At the DFT-r2SCAN level, Au1 Ru3 Sc1 [Pmma] shows a density of 11.67 g/cm³, an energy above competing phases of 79 meV/atom, a cohesive energy of 5.58 eV/atom and a states at Fermi level of 0.62 per eV per atom.

At the DFT-r2SCAN level, tetragonal Nb5Ge3 (spin-restricted) shows a density of 8.50 g/cm³, a cohesive energy of 6.02 eV/atom and a states at Fermi level of 0.449 per eV per atom. Experiment gives Nb5Ge3 (W5Si3 type, I4/mcm) a density of 8.55 g/cm³ (X-ray density).

According to DFT-r2SCAN, HfZr3C2 [P-3m1] has a density of 7.69 g/cm³, an energy above competing phases of 53 meV/atom, a cohesive energy of 7.14 eV/atom and a states at Fermi level of 0.55 per eV per atom.

At the DFT-r2SCAN level, Ge5OSe4 [P-3] shows a density of 4.89 g/cm³, an energy above competing phases of 42 meV/atom and a cohesive energy of 3.66 eV/atom.

At the r2SCAN+rVV10 level, LaThC [P3m1] shows a density of 8.21 g/cm³, a cohesive energy of 6.33 eV/atom and a states at Fermi level of 0.683 per eV per atom.

According to DFT-r2SCAN, Fe1 Mn1 O6 Sc2 [P31m] has a density of 4.49 g/cm³, an energy above competing phases of 12 meV/atom and a cohesive energy of 6.17 eV/atom.

According to r2SCAN+U, Ca4 O7 V3 [R-3m] has a density of 4.24 g/cm³ and an energy above competing phases of 29 meV/atom.

At the DFT-r2SCAN level, Ti6Sn2O [I4/mmm] shows a density of 6.16 g/cm³, an energy above competing phases of 63 meV/atom, a cohesive energy of 5.04 eV/atom and a states at Fermi level of 0.70 per eV per atom.

At the r2SCAN+rVV10 level, Au2 Cu1 F14 Fe2 [P-1] shows a density of 4.80 g/cm³, an energy above competing phases of 56 meV/atom and a cohesive energy of 3.65 eV/atom.

At the DFT-r2SCAN level, Co1 N4 Nb1 Sr3 [P-42m] shows a density of 4.60 g/cm³, an energy above competing phases of 240 meV/atom, a cohesive energy of 4.79 eV/atom and a states at Fermi level of 0.10 per eV per atom.

At the r2SCAN+U level, Ge1 Li2 Mn3 O6 [P31m] shows a density of 3.93 g/cm³ and an energy above competing phases of 45 meV/atom.

According to r2SCAN+rVV10, Cu1 F6 Pd2 [P21/c] has a density of 5.63 g/cm³, an energy above competing phases of 31 meV/atom and a cohesive energy of 3.58 eV/atom.

According to r2SCAN+rVV10, Cu2 Ru1 Te3 [Pm] has a density of 8.11 g/cm³, an energy above competing phases of 65 meV/atom, a cohesive energy of 3.92 eV/atom and a states at Fermi level of 0.24 per eV per atom.

According to DFT-r2SCAN, Al3 O4 [C2/c] has a density of 3.82 g/cm³, an energy above competing phases of 138 meV/atom and a cohesive energy of 6.18 eV/atom.

At the r2SCAN+U level, Ga2 O9 V4 [C2/c] shows a density of 5.38 g/cm³ and an energy above competing phases of 34 meV/atom.

At the r2SCAN+rVV10 level, Bi2PdHfO6 [P21/c] shows a density of 9.28 g/cm³, an energy above competing phases of 52 meV/atom and a cohesive energy of 5.24 eV/atom.